Compound; Space group; System; Functional; Remark; Surface energy per unit area [J m-2]
KCaBr₃ (0001) surface; R3̄; 14.3-Å-thick slab; HSE12; doubtful: it includes the strain energy of another functional's geometry; 0.11
Mg₂Zn₃S₄Se (100) surface; I4̄m2; 3.9-Å-thick slab; optPBE-vdW; doubtful: it includes the strain energy of another functional's geometry; 0.51